First-principles data

When the complex formed by C at an interstitial site and a substitutional Sb impurity (C(i)–Sb(Si)) in diamond cubic Si (charge +2, spin 1/2, about Cs symmetry, nucleus: Si with 1 C at 1.82 Å, 2 Si at 2.33 Å and 1 Sb at 2.68 Å, 1.82 Å from the atom with the most spin) is calculated with r2SCAN on HSE06 geometries (remark: the isotropic part lacks core polarization), the isotropic ²⁹Si hyperfine coupling a is 32.6 MHz and the axial ²⁹Si hyperfine coupling b (A∥ = a + 2b) is -0.47 MHz.